Q: What does r2SCAN meta-GGA give for glassy Ge22Sb22Te56 (remark: a learned potential made the glass)?
A: The static dielectric constant is 41.9.

Q: What does r2SCAN meta-GGA give for amorphous As24Sb10Se44S22 (remark: a learned potential made the glass)?
A: The static dielectric constant is 12.3.

Task: estimate the r2SCAN meta-GGA result for glassy Ge34Sb13S30Te23 (remark: a learned potential made the glass).
Answer: static dielectric constant 25.9

Q: What does r2SCAN meta-GGA give for glassy 57In2O3–29.9Ga2O3–13.1ZnO (mol%) (remark: a learned potential made the glass)?
A: The static dielectric constant is 14.3.

Q: What does r2SCAN meta-GGA give for glassy 58.7HfO2–32.6TiO2–8.7Ta2O5 (mol%) (remark: a learned potential made the glass)?
A: The static dielectric constant is 22.1.

Q: What does r2SCAN meta-GGA give for glassy Si0.95Zr0.05O1.333N0.444 (remark: a learned potential made the glass)?
A: The static dielectric constant is 5.23.

Q: What does r2SCAN meta-GGA give for glassy La0.64Hf0.16Al0.12Si0.08O0.727N0.595 (remark: a learned potential made the glass)?
A: The static dielectric constant is 21.9.

Task: estimate the r2SCAN meta-GGA result for glassy 59.4SnO2–26GeO2–10.4ZnO–4.2Al2O3 (mol%) (remark: a learned potential made the glass).
Answer: static dielectric constant 12.4

Task: estimate the r2SCAN meta-GGA result for glassy 64.9TiO2–27ZrO2–8.1Al2O3 (mol%) (remark: a learned potential made the glass).
Answer: static dielectric constant 26.3

Q: What does r2SCAN meta-GGA give for glassy 77TiO2–23HfO2 (mol%) (remark: a learned potential made the glass)?
A: The static dielectric constant is 28.0.

Task: estimate the r2SCAN meta-GGA result for glassy 40.8Bi2O3–59.2PbO (mol%) (remark: a learned potential made the glass).
Answer: static dielectric constant 22.5

Task: estimate the r2SCAN meta-GGA result for amorphous Zr50Si26La24 oxide (remark: a learned potential made the glass).
Answer: static dielectric constant 17.2